Computed values

* Ge$_{2}$LaPd$_{2}$ [No. 139], (100) facet, 4.3 Å thick: PBEsol workfunction 4.07 eV
* BiIn [No. 194], (10-10) facet, 14.4 Å thick: PBE workfunction 4.21 eV